Computed values

cubic NbTiMo2 (Fm-3m, no. 225)
functional: rSCAN
remark: doubtful: it includes the strain energy of another functional's geometry
formation energy: -0.09 eV/atom

half-Heusler MgPtSb
functional: SCAN
remark: doubtful: it includes the strain energy of another functional's geometry
formation energy: -0.92 eV/atom

PbSnO2 (P4mm), +3.6% biaxial strain in the (001) plane
functional: rev-vdW-DF2
lowest optical phonon at the zone centre (negative if imaginary): 92.13 cm⁻¹

tetragonal Sr2ZrRuO6 (I4/m, no. 87), -4.5% biaxial strain in the (001) plane, other dimensions held
functional: r2SCAN+rVV10
spin polarisation near the Fermi level: -100 %
largest spin moment on one atom: 1.438 μB

hexagonal Ba2Mn2Bi2O (P6_3/mmc, no. 194)
functional: DFT-PBE
remark: not the ground state; doubtful: it includes the strain energy of another functional's geometry
formation energy: -0.84 eV/atom

monoclinic HfZrS2TeSe (Pm, no. 6), -3.6% biaxial strain in the (001) plane
functional: CHGNet 0.3.0+D3(BJ) (machine-learned potential)
energy relative to the unstrained cell: 8.974 meV/atom
mean in-plane stress, positive in tension: -1.772 GPa

CaTiO3 (R3m)
functional: WC
remark: doubtful: it includes the strain energy of another functional's geometry
energy relative to the P4mm structure: 5.93 meV/atom

ZrSnS4, 2D sheet
functional: DFT-PBE
ionization energy: 6.58 eV

cubic Cs2GeCl6 (Fm-3m, no. 225)
functional: r2SCAN+rVV10
calculated smallest direct gap: 2.619 eV

GeSe, 2D sheet, +1.2% uniaxial strain along a shortest lattice vector
functional: PET-OMAD-S (machine-learned potential)
remark: without LO-TO splitting
highest zone-center phonon frequency: 230 cm-1

SrPbSn2O6 (Amm2), +1.5% uniaxial strain along [010]
functional: DFT-PBE
lattice constant a: 4.173 Å
lattice constant b: 8.335 Å
lattice constant c: 8.115 Å
density: 7.391 g/cm³
mean distance to the nearest neighbour: 2.181 Å
shortest distance from Sn to its first shell of neighbours: 2.058 Å

Al2InGaO6 (P-6m2)
functional: HSE06@PBE
calculated band gap: 3.55 eV

WSe2, 2D sheet
functional: DFT-PBEsol
remark: without LO-TO splitting
highest zone-center phonon frequency: 309 cm-1

monoclinic PtPdNi2Si4 (Pm, no. 6), -1% biaxial strain in the (010) plane
functional: DFT (LDA)
longest distance from Pd to its first shell of neighbours: 2.826 Å
strain normal to the (010) plane: 1.344 %

HfTi3 (Imm2), +2.4% uniaxial strain along [100]
functional: DFT-PBEsol
density of states within about 0.2 eV of the Fermi level: 1.117 states/eV per atom
mean Fermi velocity: 2.567 10⁵ m/s
energy relative to the unstrained cell: 3.223 meV/atom
uniaxial stress, positive in tension: 2.097 GPa

InGaPSb (Pmm2), -2.4% biaxial strain in the (100) plane
functional: DFT-r2SCAN
energy relative to the unstrained cell: 12.95 meV/atom
mean in-plane stress, positive in tension: -3.188 GPa